Simulation summary

Calculations on Be3Cr2F12 [R-3] with r2SCAN+U+rVV10 yield a formation energy of -3.3 eV/atom.